compound & symmetry & theory & result \\
\hline
monoclinic MoZrBa$_{2}$O$_{6}$ & Cm, monoclinic & r²SCAN+U & theoretical density 6.51 g/cm3; decomposition energy (negative if stable) 1 meV/atom \\
orthorhombic Sn$_{3}$Ga$_{2}$Sr & Pnma, orthorhombic & DFT (r2SCAN) & atomic volume 28.7 Å3/atom \\
hexagonal SnZn$_{3}$Se$_{5}$ & P6$_{3}$/mmc, hexagonal & r²SCAN+rVV10 & formation enthalpy -0.54 eV per atom \\
orthorhombic AlO$_{4}$N & Pca2$_{1}$, orthorhombic & r²SCAN+rVV10 & formation enthalpy -1.45 eV per atom \\